crystal & space group & theory & E$_{form}$ [eV atom⁻¹] \\
\hline
AgPt$_7$ & Fm-3m, #225 & DFT-PBEsol & -0.01 \\